Task: estimate the RPBE result for CH2 adsorbed on the clean TiN(100) surface (0.86 intact molecules per nm²).
Answer: shortest bond from adsorbate C to surface Ti 2.18 Å